First-principles data

polar orthorhombic (Pca21) Hf0.5Zr0.5O2 with Sc on 6.25% of the cation sites and compensating vacancies on 1.56% of the O sites, (001) film at -2% biaxial strain, one quasi-random Hf15Zr15Sc2O63 cell, uniform polarization reversal with oxygen crossing the cation planes, through Pbcm by r2SCAN+rVV10 (remark: not checked against measurements) → polarization reversal barrier 133.3 meV per formula unit, ΔE(reversed − initial), same dopant site occupancy 2.5 meV per formula unit, Ps = ΔP/2 along the c axis 65.9 μC/cm²